{"formula": "Ga2O3 in the amorphous state", "case": "Ga atom (bonded to 4 O; 3.42 Å from the defect) at interstitial H (charge +1; as a hydroxyl; nearest metals Ga at 2.5 Å, Ga at 2.5 Å, Ga at 2.6 Å, Ga at 2.8 Å and Ga at 2.8 Å)", "xc": "r2SCAN", "remark": "such values missed their lab check; a learned potential made the glass", "⁷¹Ga QCC (C_Q) [MHz]": -12.7, "quadrupole asymmetry parameter η": 0.74}
{"formula": "a-In-Ga-O (cation ratio In:Ga = 1:5)", "case": "Ga atom (bonded to 5 O at 1.85 to 2.03 Å), defect-free quenched configuration #6", "xc": "LAK on r2SCAN geometries", "remark": "such values missed their lab check; a learned potential made the glass", "⁷¹Ga QCC (C_Q) [MHz]": 11.4}
{"formula": "a-Ga-Zn-O (cation ratio Ga:Zn = 5:1)", "case": "Ga atom (bonded to 4 O; to 5 O without the defect; 2.86 Å from the defect) at an O vacancy with one H 3.9 Å away (charge -1; as H on metal; the missing O was bonded to 2 Ga and 2 Zn; the metals nearest to the vacant site are Ga at 1.4 Å, Ga at 1.7 Å, Ga at 2.1 Å, Ga at 3.0 Å and Ga at 3.6 Å)", "xc": "LAK on r2SCAN geometries", "remark": "such values missed their lab check; a learned potential made the glass; metals trap two of the electrons", "⁷¹Ga QCC (C_Q) [MHz]": 21.1}
{"formula": "amorphous InGaZnO_x (In/Ga/Zn molar ratio 1/4/1)", "case": "Ga atom (bonded to 4 O at 1.81 to 1.85 Å), defect-free quenched configuration #8", "xc": "r2SCAN with semicore states", "remark": "such values missed their lab check; a learned potential made the glass", "⁷¹Ga QCC (C_Q) [MHz]": 15.0}
{"formula": "a-Ga-Zn-O (cation ratio Ga:Zn = 1:1)", "case": "Ga atom (with a share of the trapped electrons; neighbours O at 1.89 and 1.96 Å; H at 1.64 Å; nearest metal Ga at 2.49 Å; 1.23 Å from the defect) at an O vacancy holding one H (charge -1; as H on metal; the missing O was bonded to 2 Ga and 1 Zn; nearest metals Ga at 1.2 Å, Ga at 1.8 Å, Zn at 2.1 Å, Ga at 3.4 Å and Ga at 3.7 Å)", "xc": "LAK on r2SCAN geometries", "remark": "such values missed their lab check; a learned potential made the glass; metals trap two of the electrons", "⁷¹Ga QCC (C_Q) [MHz]": 19.8, "quadrupole asymmetry parameter η": 0.78}
{"formula": "a-Ga-Zn-O (cation ratio Ga:Zn = 2:1)", "case": "Ga atom (bonded to 4 O; 2.88 Å from the defect) at interstitial H (charge -1; as H on metal; nearest metals Zn at 1.6 Å, Ga at 1.9 Å, Ga at 2.9 Å, Ga at 2.9 Å and Ga at 3.0 Å)", "xc": "HSE06 on r2SCAN geometries", "remark": "such values missed their lab check; a learned potential made the glass; usually not the lowest form at this charge; the sign means little, as η is near 1", "⁷¹Ga QCC (C_Q) [MHz]": -15.7}
{"formula": "a-In-Ga-O (cation ratio In:Ga = 1:2)", "case": "Ga atom (bonded to 4 O; 3.30 Å from the defect) at an O vacancy holding one H (charge +1; as H on metal; the missing O was bonded to 1 In and 2 Ga; nearest metals Ga at 1.9 Å, In at 2.3 Å, Ga at 2.5 Å, Ga at 2.8 Å and Ga at 3.5 Å)", "xc": "LAK on r2SCAN geometries", "remark": "such values missed their lab check; a learned potential made the glass", "⁷¹Ga QCC (C_Q) [MHz]": 27.7}